Computed values

HfZr$_4$C$_4$ (space group I4/m) by r2SCAN meta-GGA -> E$_{form}$ -0.94 eV per atom